Simulation summary

* Cu2InSe2S (Cc): PBEsol mean density of states in a window of roughly ±0.4 eV centred on E_F 0.461 states/eV per atom, shear modulus (VRH average) 21.02 GPa, Young's modulus (Voigt–Reuss–Hill average) 57.54 GPa, VRH Poisson's ratio 0.368, v_L (polycrystal) 4.244 km s⁻¹, v_t (polycrystal) 1.937 km s⁻¹
* Ca2Au6Sb (P-3m1), (10-10) slab, 11.0 Å slab: r²SCAN surface energy γ 0.85 J/m2